{"compound": "wurtzite AlN", "space_group": "P63mc", "system": "Sc on Al's site next to Si on Al's site, charge -1", "method": "r²SCAN", "remark": "such values missed their lab check, which had only other elements", "initial-state shift in Al 2p core-electron binding energy (ΔCEBE) from its perfect-crystal value, for a single atom 3.9 Å from the defect center [eV]": -0.64, "initial-state shift in Al 2p core-electron binding energy (ΔCEBE) from its perfect-crystal value, for a single atom 4.8 Å from the defect center [eV]": -0.60}